First-principles data

According to PBEsol, MoLiPO (Pmma) (+2.4% biaxial strain in the (100) plane) has an atomic volume of 15 A^3/atom.